Compound, Symmetry, System, Method, Average Si 2p3/2 binding energy in the initial-state approximation [eV], Range of initial-state Si 2p3/2 binding energies across sites [eV]
SiTe2, P21/c, element: Si, "r²SCAN, initial state alone", 100.11, 0.04